MACE-MPA-0 (machine-learned potential) run on MoTiNb₄ (P3̄m1) finished: lowest zone-center optical phonon frequency (negative if imaginary) = 131.8 cm⁻¹
DFT (PBEsol) run on Cu₂IrTi (P4/mmm) finished: density of states within about 0.2 eV of the Fermi energy = 0.868 states/eV per atom, mean magnitude of the group velocity on the Fermi surface = 2.664 10⁵ m/s, Voigt–Reuss–Hill shear modulus = 72.27 GPa, Young's modulus (Voigt–Reuss–Hill average) = 194.4 GPa, C11 = 279.4 GPa, C12 = 196.6 GPa
SCAN+rVV10 run on SiGe (P-6m2) finished: calculated min. direct gap = 1.005 eV
optB88-vdW run on In₂CuIrMg₄ (P6̄m2) (remark: doubtful: it includes the strain energy of another functional's geometry) finished: formation energy per atom = -0.23 eV atom⁻¹